First-principles data

HSE12s predicts that a (001) slab of TiPdP (space group Pnma) (t_film = 10.9 Å) (remark: doubtful: it includes the strain energy of another functional's geometry) has an E_surf of 1.78 J/m^2.
HSE06 gives a (100) slab of Ni₄Cu₃Zn (space group I4/mmm) (t_film = 9.9 Å) (remark: doubtful: it includes the strain energy of another functional's geometry) an E_surf of 1.73 J/m^2.
PBEsol gives a (010) slab of WRuCu₂Al₆ (space group Amm2) (t_film = 6.4 Å) an E_surf of 1.53 J/m^2.
r²SCAN+rVV10+SOC gives the (110) surface of Ta4Rh5In (space group P4/mmm) (4.1 Å film) (remark: doubtful: it includes the strain energy of another functional's geometry) an E_surf of 2.60 J/m^2.
PBEsol gives a (101̄0) slab of Mg₆Y₂Zr (space group P6/mmm) (t_film = 7.7 Å) an E_surf of 0.98 J/m^2.
revTPSS gives a (100) slab of Pb₄CdS₅ (space group Immm) (t_film = 8.2 Å) (remark: doubtful: it includes the strain energy of another functional's geometry) an E_surf of 0.37 J/m^2.
r²SCAN+SOC predicts that a (010) slab of ordered W₀.₅Mo₀.₅Ge₂ (space group Cmmm) (t_film = 16.4 Å) has an E_surf of 1.59 J/m^2.
PET-OMat-S (machine-learned potential) gives a (001) slab of La₃PSe₂ (space group Immm) (t_film = 6.4 Å) an E_surf of 0.71 J/m^2.
PBEsol predicts that a (112̄0) slab of ordered ZnS₀.₄Se₀.₂Te₀.₄ (space group R3m) (t_film = 8.1 Å) has an E_surf of 0.27 J/m^2.
LDA gives a (001) slab of strontium selenate (space group I4₁/a) (t_film = 6.1 Å) (remark: doubtful: it includes the strain energy of another functional's geometry) an E_surf of 0.67 J/m^2.
PET-OMat-S (machine-learned potential) predicts that a (112̄0) slab of SrNiSi₂ (space group R3m) (t_film = 9.7 Å) has an E_surf of 0.79 J/m^2.
r2SCAN gives a (100) slab of ordered Hg₀.₂Zn₀.₈S₀.₂Te₀.₈ (space group Imm2) (t_film = 8.5 Å) an E_surf of 0.29 J/m^2.
r2SCAN predicts that a (100) slab of BaAl₂Te₄ (space group P4/nbm) (t_film = 4.2 Å) has an E_surf of 0.23 J/m^2.
PBEsol gives a (100) slab of TlSbO₄ (space group Cmmm) (t_film = 10.3 Å) an E_surf of 1.59 J/m^2.
PET-OMat-S (machine-learned potential) predicts that a (112̄0) slab of HfTi₂C₂N (space group P3m1) (t_film = 4.7 Å) has an E_surf of 3.34 J/m^2.
PET-OMAD-S (machine-learned potential) predicts that a (112̄0) slab of CaZnPb (space group P6₃mc) (t_film = 11.8 Å) has an E_surf of 0.75 J/m^2.